Calculated properties

ZrRhGa (No. 187); PBEsol; electronic DOS in a window of about ±0.2 eV centered on the Fermi energy: 0.751 states/eV per atom; average Fermi velocity: 4.418 10⁵ m/s; arithmetic mean of the Voigt and Reuss shear moduli: 49.37 GPa; Young's modulus (Voigt–Reuss–Hill average): 134.4 GPa; ΔE relative to P-62m: 94.86 meV/atom; Voigt-Reuss-Hill Poisson ratio ν_VRH: 0.361